DFT results

Task: estimate the PET-OMat-S (machine-learned potential) result for tetragonal Ni$_6$CuAgGa$_4$ (I4/mmm, no. 139) (remark: doubtful: it relaxed to a cell whose proportions differ from the given one's by over 8%).
Answer: lowest q = 0 optical phonon frequency ν$_{opt}$ (minus sign if imaginary) 60.11 cm-1

Task: estimate the r2SCAN result for hexagonal TaNi$_7$ (P$\bar{6}$m2, no. 187).
Answer: lowest q = 0 optical phonon frequency ν$_{opt}$ (minus sign if imaginary) 106.6 cm-1

Task: estimate the HSE06 result for hexagonal Mg$_2$CoAl (P6$_3$/mmc, no. 194).
Answer: lowest q = 0 optical phonon frequency ν$_{opt}$ (minus sign if imaginary) 101.9 cm-1

Q: What does SevenNet-0 (machine-learned potential) give for rhombohedral Sn$_3$CdO$_4$ (R$\bar{3}$m, no. 166)?
A: The lowest q = 0 optical phonon frequency ν$_{opt}$ (minus sign if imaginary) is -149.7 cm-1.

Q: What does Stillinger-Weber (force field) give for rhombohedral HgZn$_3$S$_2$Se$_2$ (R3m, no. 160)?
A: The lowest q = 0 optical phonon frequency ν$_{opt}$ (minus sign if imaginary) is 44.63 cm-1.

Q: What does PBEsol give for tetragonal NbSbTe (P4/nmm, no. 129)?
A: The lowest q = 0 optical phonon frequency ν$_{opt}$ (minus sign if imaginary) is 47.88 cm-1.

Task: estimate the PBEsol result for hexagonal Cs$_2$Zn$_2$SbP (P$\bar{6}$m2, no. 187).
Answer: lowest q = 0 optical phonon frequency ν$_{opt}$ (minus sign if imaginary) 40.02 cm-1, reflectance at 589 nm 32.99 %, real refractive index (589 nm) 3.378, optical constant k at λ = 589 nm 0.999, real refractive index (193 nm) 1.162 and optical constant k at λ = 193 nm 1.649

Q: What does PET-OMat-S (machine-learned potential) give for cubic HfFeCoIn (F$\bar{4}$3m, no. 216) (lattice fixed to that of TiFeCoIn)?
A: The lowest q = 0 optical phonon frequency ν$_{opt}$ (minus sign if imaginary) is 186.6 cm-1.

Q: What does PET-OMAD-S (machine-learned potential) give for trigonal Ti$_3$MoAl$_2$ (P$\bar{3}$m1, no. 164)?
A: The lowest q = 0 optical phonon frequency ν$_{opt}$ (minus sign if imaginary) is 134.8 cm-1.

Q: What does PBEsol give for a sheet of GeSeTe (isotropic in-plane strain of +0.5%)?
A: The lowest q = 0 optical phonon frequency ν$_{opt}$ (minus sign if imaginary) is 73.04 cm-1.

Q: What does r2SCAN+D3(BJ) give for monoclinic C$_5$FeO$_5$ (C2/c, no. 15) (P = 3 GPa)?
A: The lowest q = 0 optical phonon frequency ν$_{opt}$ (minus sign if imaginary) is 46.36 cm-1.

Q: What does MACE-MPA-0 (machine-learned potential) give for rhombohedral Sc$_2$TiLaO$_6$ (R3, no. 146)?
A: The lowest q = 0 optical phonon frequency ν$_{opt}$ (minus sign if imaginary) is 103.6 cm-1.

Q: What does PBEsol give for tetragonal MgCoCu$_2$B (P4/mmm, no. 123)?
A: The lowest q = 0 optical phonon frequency ν$_{opt}$ (minus sign if imaginary) is -27.04 cm-1.

Q: What does PBEsol give for SnGe2SSe2 (P3m1)?
A: The lowest q = 0 optical phonon frequency ν$_{opt}$ (minus sign if imaginary) is 24.09 cm-1.

Q: What does MACE-MPA-0+D3(BJ) (machine-learned potential) give for Bi4Ge3O12 (I4/mmm)?
A: The lowest q = 0 optical phonon frequency ν$_{opt}$ (minus sign if imaginary) is -106.2 cm-1.

Task: estimate the PBEsol result for rhombohedral SrGeCl$_6$ (R$\bar{3}$m, no. 166).
Answer: lowest q = 0 optical phonon frequency ν$_{opt}$ (minus sign if imaginary) -28.37 cm-1

Task: estimate the MACE-MPA-0 (machine-learned potential) result for trigonal InB$_7$P$_6$As$_2$ (P3m1, no. 156).
Answer: lowest q = 0 optical phonon frequency ν$_{opt}$ (minus sign if imaginary) 23.26 cm-1

Q: What does PET-OMat-S (machine-learned potential) give for tetragonal URhSi$_5$ (P4/mmm, no. 123)?
A: The lowest q = 0 optical phonon frequency ν$_{opt}$ (minus sign if imaginary) is -70.74 cm-1.

Task: estimate the PBEsol result for tetragonal BaCuSeF (P4/nmm, no. 129) (lattice fixed to that of BaCuTeF).
Answer: lowest q = 0 optical phonon frequency ν$_{opt}$ (minus sign if imaginary) -40.22 cm-1

Task: estimate the PET-MAD-S 1.6 (machine-learned potential) result for monoclinic Ag$_2$BiPO$_6$ (C2/m, no. 12).
Answer: lowest q = 0 optical phonon frequency ν$_{opt}$ (minus sign if imaginary) -32.45 cm-1

Task: estimate the HSE06 result for tetragonal Sc$_2$OsNi (P4/mmm, no. 123).
Answer: lowest q = 0 optical phonon frequency ν$_{opt}$ (minus sign if imaginary) 149.7 cm-1

Q: What does PET-OMat-S (machine-learned potential) give for tetragonal Fe$_6$InSb (P4/mmm, no. 123)?
A: The lowest q = 0 optical phonon frequency ν$_{opt}$ (minus sign if imaginary) is 110.9 cm-1.

Task: estimate the PET-OMat-S (machine-learned potential) result for tetragonal TiMn$_2$Ga$_5$ (I4/mmm, no. 139).
Answer: lowest q = 0 optical phonon frequency ν$_{opt}$ (minus sign if imaginary) 102.2 cm-1

Task: estimate the SevenNet-0 (machine-learned potential) result for hexagonal Zr$_5$Ta (P$\bar{6}$2m, no. 189).
Answer: lowest q = 0 optical phonon frequency ν$_{opt}$ (minus sign if imaginary) 57.76 cm-1